Calculated properties

[r2SCAN ΔSCF on r2SCAN+rVV10 geometries] fluorinated monoclinic HfO2(-111), with 18.3 F per nm², N atom (bonded to 2 C and Ta; N-C 1.45 Å, N-Ta 2.04 Å) of intact adsorbed Ta(NMe2)5, coverage 0.76 per nm² (remark: not checked against measurements; the surface is metastable, as it has a lower form; a bond of the surface opens): nitrogen 1s core-level binding-energy shift relative to N bonded to 2 C and Ta in gaseous Ta[N(CH3)2]5, mean of 5 atoms of this kind = 2.97 eV, initial-state N 1s binding energy shift vs. N bonded to 2 C and Ta in gas-phase Ta(NMe2)5, mean of 5 such atoms = 3.73 eV, screening part of the nitrogen 1s chemical shift, ref. N bound to 2 C and Ta in gaseous PDMAT, averaged over 5 such atoms = -0.76 eV